With HISS, we obtain for interstitial H in the Si3N4/Si(111) interface region (4.1 Å into the Si from interface 2, bonded to 2 Si at charge +1, bonded to 1 Si at charge -1) (remark: one site in one model; its depth differs with its charge; the same calculation in HSE06 missed its lab check) a (0/-1) charge transition level above the Si VBM of 1.27 eV.

With r²SCAN-D4/SMD//B3LYP-D4, we obtain for the cleavage of the Si–O bond by aqueous H2PO4⁻ in the Si(OSiH3)(OH)F-OSiH3 cluster model of SiO2 (3 further explicit waters, etchant at 1 mol/L, associative path) (remark: this method missed its lab check; the change with temperature is unreliable) a log₁₀(k_TST/s⁻¹) per bond (80 °C, [etchant] = 1 M) of 6.8 and a log₁₀(k_TST/s⁻¹) per bond (160 °C, [etchant] = 1 M) of 5.9.

With PBE0-D3(BJ) on a saddle from the learned potential OrbMol-v2, we obtain for the gas-phase ligand exchange RhH2Cl + AlH3 → RhH3 + AlH2Cl (remark: not checked against measurements; DFT didn't confirm this saddle) an electronic energy of the singlet transition state relative to the separated reactants of -200.2 kJ mol⁻¹.

Calculations on the homogeneous gas reaction in which RuH3(O)F and SiH4 swap ligands to yield RuH4(O) and SiH3F with PW6B95-D3(BJ)//ωB97X-D3(BJ) (remark: not checked against measurements; a species has a lower, rearranged form) yield an enthalpy change from reactants to products at 298 K of -138.1 kJ mol⁻¹.

Calculations on the reaction Ge-S + H2 → Ge-H + H-S of one molecule with one Ge-S bond in amorphous GeS2 (at one 2.26 Å bond picked as typical, with the attacked Ge bonded to 4 S, and the leaving S to 2 Ge at an angle of 82° to the bond) with transition-state theory on r²SCAN+rVV10 (remark: not checked against measurements; a learned potential made the glass; no tunnelling or back reaction) yield a log₁₀(k_0/s⁻¹) at 900 °C, with the zero-point term absorbed into the prefactor k_0 of 11.9.

Calculations on a short-circuited Mo(110)/Hf0.5Zr0.5O2(001)/Mo(110) capacitor with a polar Pca2_1 film (8 cation planes thick, ordered alloy, bcc Mo strained to fit the film, abrupt single-domain model, polarization counted from cubic fluorite, polarized from bottom to top, with one added O atom in the top electrode, one per 79 Å², neutral cell) with RPBE on r²SCAN+rVV10 geometries (remark: not checked against measurements) yield an oxygen insertion energy referenced to O2 at 0 K, uncorrected of -1.09 eV.

With r²SCAN+rVV10, we obtain for O2 on chlorinated α-Al2O3(0001) (5.1 nm⁻² terminal Cl, 5.1 nm⁻² bridging OH) (coverage 0.73 per nm², intact) a surface deformation energy of 0.00 eV, an energy cost of distorting the adsorbate from its free geometry to its adsorbed geometry of 0.00 eV, an adsorbate-surface interaction energy E_int at the adsorbed geometry of -0.08 eV, an E_ads,nl (nonlocal dispersion part of the adsorption energy) of -0.06 eV, a ZPE change on adsorption of 0.01 eV and a highest harmonic wavenumber of the adsorbate of 1624 cm-1.

Calculations on a substitutional Ir atom in the top layer of Ta(110) with BEEF-vdW on rescaled rev-vdW-DF2 geometries (remark: the same calculation in rev-vdW-DF2 missed its lab check on pure metals) yield a formation energy of substitutional Ir on the Ta site (referenced to the elemental solids) of -1.73 eV and an impurity segregation energy, E(this site) − E(same site type 4.6 Å deep) of 0.10 eV.